When C20H14F4O4 (P-1) is calculated with r2SCAN+rVV10 shifted to the HSE06 gap, the refractive index at 589 nm (at 26° from a) is 1.51, the refractive index at 589 nm (at 24° from c) is 1.83 and the refractive index at 589 nm (at 52° from b) is 2.14. When BaCaGaF7 (P2/c) is calculated with r2SCAN shifted to the HSE06 gap, the refractive index at 589 nm (at 26° from a) is 1.50, the refractive index at 589 nm (along b) is 1.50 and the refractive index at 589 nm (at 13° from c) is 1.51. We ran r2SCAN shifted to the HSE06 gap on Ag2F5 (C2/m) and found that its refractive index at 589 nm (at 24° from a) is 2.73, its refractive index at 589 nm (at 60° from c) is 3.93 and its refractive index at 589 nm (along b) is 4.69. When Na2CePrS4 (P2/m) is calculated with r2SCAN shifted to the HSE06 gap, the refractive index at 589 nm (perpendicular to the bc plane) is 2.05, the refractive index at 589 nm (along b) is 2.17 and the refractive index at 589 nm (along c) is 2.18. When WCs₆P₄ (P6₃mc) is calculated with r2SCAN+rVV10 shifted to the HSE06 gap, the refractive index at 589 nm (across c) is 3.06 and the refractive index at 589 nm (along c) is 2.72. We ran r2SCAN+U shifted to the HSE06 gap on Sr₂CrCO₃F₅ (P2₁/c) and found that its refractive index at 589 nm (along b) is 1.52, its refractive index at 589 nm (at 33° from a) is 1.59 and its refractive index at 589 nm (at 48° from c) is 1.62. We ran r2SCAN+rVV10 shifted to the HSE06 gap on UPr₂Sr₃P₆ (C2/m) and found that its refractive index at 589 nm (perpendicular to the ab plane) is 2.80, its refractive index at 589 nm (along a) is 4.14 and its refractive index at 589 nm (along b) is 4.25. When ScTl₂RbF₆ (P2₁/c) is calculated with r2SCAN shifted to the HSE06 gap, the refractive index at 589 nm (along b) is 1.68, the refractive index at 589 nm (at 18° from c) is 1.69 and the refractive index at 589 nm (at 16° from a) is 1.70. We ran r2SCAN+U+rVV10 shifted to the HSE06 gap on CoBa₂Cl₆ (P2₁/c) and found that its refractive index at 589 nm (at 22° from c) is 1.83, its refractive index at 589 nm (at 57° from a) is 1.84 and its refractive index at 589 nm (along b) is 1.84. When Ga₆Ba₅O₁₄ (Cmc2₁) is calculated with r2SCAN shifted to the HSE06 gap, the refractive index at 589 nm (along a) is 1.84, the refractive index at 589 nm (along b) is 1.82 and the refractive index at 589 nm (along c) is 1.84. When UPr₂S₅ (Pnma) is calculated with r2SCAN shifted to the HSE06 gap, the refractive index at 589 nm (along a) is 2.87, the refractive index at 589 nm (along b) is 3.01 and the refractive index at 589 nm (along c) is 2.97. We ran r2SCAN+rVV10 shifted to the HSE06 gap on CuCaCsBr₄ (P2₁/m) and found that its refractive index at 589 nm (along b) is 1.84, its refractive index at 589 nm (at 20° from c) is 1.86 and its refractive index at 589 nm (at 39° from a) is 1.88. When shortite Na₂Ca₂C₃O₉ is calculated with r2SCAN shifted to the HSE06 gap, the refractive index at 589 nm (along a) is 1.59, the refractive index at 589 nm (along b) is 1.62 and the refractive index at 589 nm (along c) is 1.57. When it is measured, the refractive index is 1.555 (shortite, at 589 nm, single listed index). We ran r2SCAN+rVV10 shifted to the HSE06 gap on PuYRb₂Se₄ (P2/m) and found that its refractive index at 589 nm (nearly perpendicular to the ab plane) is 2.22, its refractive index at 589 nm (at 4° from a) is 2.48 and its refractive index at 589 nm (along b) is 2.50. When V₂OF₄ (C2/c) is calculated with r2SCAN+U shifted to the HSE06 gap, the refractive index at 589 nm (nearly perpendicular to the ab plane) is 1.65, the refractive index at 589 nm (at 4° from b) is 1.66 and the refractive index at 589 nm (at 6° from a) is 3.48. We ran r2SCAN shifted to the HSE06 gap on KZrHP₂O₈ (P2/c) and found that its refractive index at 589 nm (at 44° from c) is 1.60, its refractive index at 589 nm (at 20° from a) is 1.61 and its refractive index at 589 nm (along b) is 1.63. When yttrium oxide hydroxide nitrate (P2₁) is calculated with r2SCAN shifted to the HSE06 gap, the refractive index at 589 nm (at 30° from a) is 1.66, the refractive index at 589 nm (along b) is 1.73 and the refractive index at 589 nm (at 41° from c) is 1.73. When C₄₆H₂₆Cl₆ (P1̄) is calculated with r2SCAN+rVV10 shifted to the HSE06 gap, the refractive index at 589 nm (at 16° from c) is 1.43, the refractive index at 589 nm (at 21° from b) is 2.49 and the refractive index at 589 nm (at 39° from a) is 2.38. We ran r2SCAN+rVV10 shifted to the HSE06 gap on SnScKBr₆ (P3̄1c) and found that its refractive index at 589 nm (across c) is 2.10 and its refractive index at 589 nm (along c) is 1.96. When BiCaBaBr (R3̄m) is calculated with r2SCAN shifted to the HSE06 gap + SOC, the refractive index at 589 nm (across c) is 3.04 and the refractive index at 589 nm (along c) is 2.82. When K3Tl(SeO3)2 (P-3) is calculated with r2SCAN shifted to the HSE06 gap, the refractive index at 589 nm (across c) is 1.88 and the refractive index at 589 nm (along c) is 1.76. When PbBa₂TeO₆ (C2/m) is calculated with r2SCAN shifted to the HSE06 gap, the refractive index at 589 nm (along b) is 2.16, the refractive index at 589 nm (at 14° from a) is 2.16 and the refractive index at 589 nm (at 21° from c) is 2.20. When MgGa2Se4 (R-3m) is calculated with r2SCAN+rVV10 shifted to the HSE06 gap, the refractive index at 589 nm (across c) is 2.67 and the refractive index at 589 nm (along c) is 2.85. When C₁₀H₁₄N₃NaO₅S (P1̄) is calculated with r2SCAN+rVV10 shifted to the HSE06 gap, the refractive index at 589 nm (at 49° from b) is 1.55, the refractive index at 589 nm (at 41° from b) is 1.84 and the refractive index at 589 nm (at 34° from c) is 2.34.